Computed values

[DFT (PBEsol)] Sb in Ag at 415 °C and −0.5 GPa (remark: positive pressure is hydrostatic tension): Eb(solute–vacancy) = 0.225 eV, activation barrier for impurity exchange with a neighbouring vacancy = 0.515 eV, attempt frequency Γ0 = 2.10 THz
[VASP (PBE)] dilute solid solution of lead in silver held at 320 °C and −1.5 GPa (remark: positive pressure is hydrostatic tension): Eb(solute–vacancy) = 0.321 eV, activation barrier for impurity exchange with a neighbouring vacancy = 0.308 eV, attempt frequency Γ0 = 1.41 THz, log10 impurity diffusivity [cm^2/s] = -13.34
[our DFT code (LDA)] dilute solid solution of thallium in copper held at 230 °C and +0.9 GPa (remark: positive pressure is hydrostatic tension): Eb(solute–vacancy) = 0.471 eV, ΔV_rel(solute) = 11.8 Å³, solute diffusion activation energy = 1.69 eV, log10 impurity diffusivity [cm^2/s] = -19.00
[our DFT code (LDA)] Tl in Ag at 500 °C and +0.6 GPa (remark: positive pressure is hydrostatic tension): Eb(solute–vacancy) = 0.198 eV, activation barrier for impurity exchange with a neighbouring vacancy = 0.392 eV, attempt frequency Γ0 = 1.51 THz, log10 impurity diffusivity [cm^2/s] = -13.07
[DFT (PBEsol)] dilute solid solution of antimony in copper held at 300 °C and +0.4 GPa (remark: positive pressure is hydrostatic tension): Eb(solute–vacancy) = 0.468 eV, activation barrier for impurity exchange with a neighbouring vacancy = 0.454 eV